DFT results

Crystal & Case & Functional & Minimum adsorbate–surface Rh–Si distance [Å] & Shortest Rh(adsorbate)–Rh(surface) bond length [Å] & Maximum Rh-C bond length within the adsorbate [Å] & d(C–H) in the adsorbate [Å] & C–C bond distance in the adsorbate [Å] \\
\hline
Rh(CH$_2$CHCH$_2$)/RhSi(011) (MnP-type, b < a < c setting, Si-terminated) with 6.3 Cl/nm² preadsorbed & 1.58 nm² cell & rev-vdW-DF2 & 2.25 & 2.74 & 2.20 & 1.09 & 1.42 \\